DFT results

* Mg4In2Sn3 (#2): DFT-r2SCAN (remark: metallic, and in good metals electrons carry most of the heat) ratio of bulk modulus to shear modulus 3.41, longitudinal sound velocity vL 3.55 km s⁻¹, vt 1.63 km s⁻¹, Debye velocity 1.84 km s⁻¹, θD 190 K, minimum lattice contribution to the thermal conductivity 0.46 W/m·K